DFT results

Calculations on CeZrSi$_2$ (P2$_1$/m, monoclinic) with r²SCAN yield a maximum local moment m$_{max}$ of 0.78 μ_B, a magnetisation μ$_{0M}$ of 0.00 T, an unsigned degree of spin polarisation at E$_F$ of 0.0 % and an energy of the lowest non-ferromagnetic order relative to the ferromagnetic state of -11 meV per magnetic atom.
With r2SCAN+rVV10, we obtain for GdOBr (P4/nmm, tetragonal) a maximum local moment m$_{max}$ of 6.85 μ_B, a magnetisation μ$_{0M}$ of 0.00 T and an energy of the lowest non-ferromagnetic order relative to the ferromagnetic state of -5 meV per magnetic atom.
Calculations on CeNi2Ge2 (I4/mmm) with r²SCAN yield a maximum local moment m$_{max}$ of 0.80 μ_B, a magnetisation μ$_{0M}$ of 0.00 T, an unsigned degree of spin polarisation at E$_F$ of 0.0 % and an energy of the lowest non-ferromagnetic order relative to the ferromagnetic state of -8 meV per magnetic atom.
Calculations on K$_4$FeCrO$_8$ (Cm, monoclinic) with r2SCAN+U (remark: the magnetic order is undecided) yield a maximum local moment m$_{max}$ of 1.43 μ_B, a magnetisation μ$_{0M}$ of 0.00 T and an energy of the lowest non-ferromagnetic order relative to the ferromagnetic state of 0.0 meV per magnetic atom.
With r2SCAN+rVV10, we obtain for AuThTe (P4/nmm, tetragonal) a maximum local moment m$_{max}$ of 0.05 μ_B, a magnetisation μ$_{0M}$ of 0.02 T, an unsigned degree of spin polarisation at E$_F$ of 12 % and an energy of the lowest non-ferromagnetic order relative to the ferromagnetic state of 0.0 meV per magnetic atom.
With r²SCAN, we obtain for Na5GdO4 (Pmmn) (remark: the magnetic order is undecided) a maximum local moment m$_{max}$ of 6.79 μ_B, a magnetisation μ$_{0M}$ of 0.50 T and an energy of the lowest non-ferromagnetic order relative to the ferromagnetic state of 0.0 meV per magnetic atom.
Calculations on ScVGe (I4/mmm, tetragonal) with r²SCAN yield a maximum local moment m$_{max}$ of 0.19 μ_B, a magnetisation μ$_{0M}$ of 0.00 T, an unsigned degree of spin polarisation at E$_F$ of 0.0 % and an energy of the lowest non-ferromagnetic order relative to the ferromagnetic state of -6.7 meV per magnetic atom.
Calculations on α-MnAs (P6$_3$/mmc, hexagonal) with PBE yield a maximum local moment m$_{max}$ of 2.87 μ_B, a magnetisation μ$_{0M}$ of 1.05 T, an unsigned degree of spin polarisation at E$_F$ of 27 % and an energy of the lowest non-ferromagnetic order relative to the ferromagnetic state of 2 meV per magnetic atom. Experimentally, MnAs (P63/mmc) has an ordered moment of 3.5 μB (NiAs type, powder, for Mn, 130 K, magnetic form factor extrapolated to zero scattering vector, neutron diffraction) and a saturation magnetisation of 0.842 T (298 K).
Calculations on Eu$_2$AsSe (P4/mmm, tetragonal) with r2SCAN+rVV10 yield a maximum local moment m$_{max}$ of 6.63 μ_B, a magnetisation μ$_{0M}$ of 1.38 T, an unsigned degree of spin polarisation at E$_F$ of 92 % and an energy of the lowest non-ferromagnetic order relative to the ferromagnetic state of 5 meV per magnetic atom.
With r²SCAN, we obtain for U$_3$Fe$_4$Ge$_4$ (Immm, orthorhombic) a maximum local moment m$_{max}$ of 2.69 μ_B, a magnetisation μ$_{0M}$ of 0.14 T and an unsigned degree of spin polarisation at E$_F$ of 57 %.
Calculations on NdFeSi (P4/nmm, tetragonal) with r²SCAN (remark: 4f moments left out) yield a maximum local moment m$_{max}$ of 2.43 μ_B, a magnetisation μ$_{0M}$ of 0.00 T, an unsigned degree of spin polarisation at E$_F$ of 0.0 % and an energy of the lowest non-ferromagnetic order relative to the ferromagnetic state of -125 meV per magnetic atom. In experiments on it, the saturation moment per atom is 0.467 μB (PbFCl type).
Calculations on Hf$_4$Ni$_5$Sn$_4$ (P$\bar{4}$3m, cubic) with r²SCAN (remark: the magnetic order is undecided) yield a maximum local moment m$_{max}$ of 0.13 μ_B, a magnetisation μ$_{0M}$ of 0.01 T, an unsigned degree of spin polarisation at E$_F$ of 46 % and an energy of the lowest non-ferromagnetic order relative to the ferromagnetic state of 2 meV per magnetic atom.
Calculations on K$_3$FeO$_4$ (Fmm2, orthorhombic) with r2SCAN+U yield a maximum local moment m$_{max}$ of 2.33 μ_B, a magnetisation μ$_{0M}$ of 0.00 T and an energy of the lowest non-ferromagnetic order relative to the ferromagnetic state of -6.1 meV per magnetic atom.
Calculations on Co$_4$Zn$_3$Ge$_3$ (C222, orthorhombic) with r²SCAN yield a maximum local moment m$_{max}$ of 1.58 μ_B, a magnetisation μ$_{0M}$ of 0.09 T and an unsigned degree of spin polarisation at E$_F$ of 16 %.
With r²SCAN, we obtain for Sr3Pd2As2 (C2/m) a maximum local moment m$_{max}$ of 0.03 μ_B, a magnetisation μ$_{0M}$ of 0.04 T and an unsigned degree of spin polarisation at E$_F$ of 27 %.
With r²SCAN, we obtain for La$_3$Rh$_4$Ge$_4$ (I4/mmm, tetragonal) a maximum local moment m$_{max}$ of 0.18 μ_B, a magnetisation μ$_{0M}$ of 0.05 T, an unsigned degree of spin polarisation at E$_F$ of 40 % and an energy of the lowest non-ferromagnetic order relative to the ferromagnetic state of 13.4 meV per magnetic atom.
With r²SCAN, we obtain for Gd$_3$SnC (Pm$\bar{3}$m, cubic) a maximum local moment m$_{max}$ of 7.02 μ_B, a magnetisation μ$_{0M}$ of 2.11 T, an unsigned degree of spin polarisation at E$_F$ of 57 % and an energy of the lowest non-ferromagnetic order relative to the ferromagnetic state of 34 meV per magnetic atom.
Calculations on EuSF (P4/nmm, tetragonal) with r²SCAN (remark: the magnetic order is undecided) yield a maximum local moment m$_{max}$ of 6.28 μ_B, a magnetisation μ$_{0M}$ of 1.32 T, an unsigned degree of spin polarisation at E$_F$ of 98 % and an energy of the lowest non-ferromagnetic order relative to the ferromagnetic state of 4 meV per magnetic atom.
Calculations on TiPt$_5$P (P4/mmm, tetragonal) with r²SCAN (remark: the magnetic order is undecided) yield a maximum local moment m$_{max}$ of 0.28 μ_B, a magnetisation μ$_{0M}$ of 0.00 T, an unsigned degree of spin polarisation at E$_F$ of 0.0 % and an energy of the lowest non-ferromagnetic order relative to the ferromagnetic state of -3 meV per magnetic atom.
Calculations on RbCoO$_2$ (I$\bar{4}$2d, tetragonal) with r2SCAN+U yield a maximum local moment m$_{max}$ of 2.73 μ_B and a magnetisation μ$_{0M}$ of 0.00 T.
With r2SCAN+U, we obtain for Ba$_2$FeTiO$_6$ (P4/mmm, tetragonal) a maximum local moment m$_{max}$ of 3.61 μ_B, a magnetisation μ$_{0M}$ of 0.37 T, an unsigned degree of spin polarisation at E$_F$ of 91 % and an energy of the lowest non-ferromagnetic order relative to the ferromagnetic state of 39 meV per magnetic atom.
With r²SCAN, we obtain for ScMg$_2$ (P$\bar{3}$m1, trigonal) (remark: the magnetic order is undecided) a maximum local moment m$_{max}$ of 0.35 μ_B, a magnetisation μ$_{0M}$ of 0.09 T, an unsigned degree of spin polarisation at E$_F$ of 7 % and an energy of the lowest non-ferromagnetic order relative to the ferromagnetic state of 2 meV per magnetic atom.
Calculations on Nb$_4$NiSn$_2$Si (I4/mcm, tetragonal) with r²SCAN (remark: the magnetic order is undecided) yield a maximum local moment m$_{max}$ of 0.25 μ_B, a magnetisation μ$_{0M}$ of 0.02 T, an unsigned degree of spin polarisation at E$_F$ of 17 % and an energy of the lowest non-ferromagnetic order relative to the ferromagnetic state of 1 meV per magnetic atom.
With r²SCAN, we obtain for Mn2RhGe2 (P-6m2) a maximum local moment m$_{max}$ of 3.84 μ_B, a magnetisation μ$_{0M}$ of 0.00 T, an unsigned degree of spin polarisation at E$_F$ of 0.0 % and an energy of the lowest non-ferromagnetic order relative to the ferromagnetic state of -24.1 meV per magnetic atom.
Calculations on CrMn (Pm$\bar{3}$m, cubic) with r2SCAN+rVV10 yield a maximum local moment m$_{max}$ of 3.68 μ_B, a magnetisation μ$_{0M}$ of 0.32 T and an unsigned degree of spin polarisation at E$_F$ of 7 %.
Calculations on MnOCl (P2$_1$/m, monoclinic) with r2SCAN+rVV10 yield a maximum local moment m$_{max}$ of 3.24 μ_B and a magnetisation μ$_{0M}$ of 0.00 T.
With r²SCAN, we obtain for CeRh$_6$Si$_4$ (P$\bar{6}$m2, hexagonal) (remark: the magnetic order is undecided) a maximum local moment m$_{max}$ of 0.30 μ_B, a magnetisation μ$_{0M}$ of 0.00 T, an unsigned degree of spin polarisation at E$_F$ of 0.0 % and an energy of the lowest non-ferromagnetic order relative to the ferromagnetic state of -1 meV per magnetic atom.
Calculations on CaRh$_2$Sb (Fm$\bar{3}$m, cubic) with r²SCAN yield a maximum local moment m$_{max}$ of 0.46 μ_B, a magnetisation μ$_{0M}$ of 0.15 T, an unsigned degree of spin polarisation at E$_F$ of 41 % and an energy of the lowest non-ferromagnetic order relative to the ferromagnetic state of 21 meV per magnetic atom.
Calculations on EuSiF$_6$ (R$\bar{3}$m, rhombohedral) with r²SCAN (remark: the magnetic order is undecided) yield a maximum local moment m$_{max}$ of 6.87 μ_B, a magnetisation μ$_{0M}$ of 0.87 T and an energy of the lowest non-ferromagnetic order relative to the ferromagnetic state of 0.0 meV per magnetic atom.
Calculations on CrVO$_5$ (C2, monoclinic) with r2SCAN+U yield a maximum local moment m$_{max}$ of 0.80 μ_B, a magnetisation μ$_{0M}$ of 0.13 T and an energy of the lowest non-ferromagnetic order relative to the ferromagnetic state of 1 meV per magnetic atom.
With r2SCAN+rVV10, we obtain for TiTaS$_4$ (Cm, monoclinic) (remark: the magnetic order is undecided) a maximum local moment m$_{max}$ of 0.31 μ_B, a magnetisation μ$_{0M}$ of 0.10 T, an unsigned degree of spin polarisation at E$_F$ of 99 % and an energy of the lowest non-ferromagnetic order relative to the ferromagnetic state of 0.0 meV per magnetic atom.
Calculations on Pd3US4 (Pm-3n) with r2SCAN+rVV10 yield a maximum local moment m$_{max}$ of 2.35 μ_B, a magnetisation μ$_{0M}$ of 0.20 T, an unsigned degree of spin polarisation at E$_F$ of 11 % and an energy of the lowest non-ferromagnetic order relative to the ferromagnetic state of 26 meV per magnetic atom.